Simulation summary

* cubic PdSnS in P2₁3, (001) slab, 9.2 Å film: SCAN+rVV10 computed lowest direct bandgap 0.480 eV
* rhombohedral ordered Cd₀.₆Hg₀.₄Se in R3m, (11-20) slab, 6.5 Å film: HSE06 hybrid DFT computed lowest direct bandgap 1.872 eV